Calculated properties

| crystal | system | functional | remark | reaction energy of filling the O vacancy (negative if favourable) (from ½N2, charge 0 when empty and -1 when filled, Fermi level at the conduction band minimum) [eV] | reaction energy of filling the O vacancy (negative if favourable) (from ½N2, charge +2 when empty and -1 when filled, Fermi level at the conduction band minimum) [eV] |
|---|---|---|---|---|---|
| N_O in a-InGaZnO4 (cooling rate 3 K/ps) | on the oxygen site formerly bound to gallium at 1.88 Å, zinc at 2.02 and 2.10 Å and indium at 2.29 Å | DD-PBE0 | a learned potential made the glass; not checked against measurements, and a related check on crystals missed; one site in one model | -0.58 | -0.96 |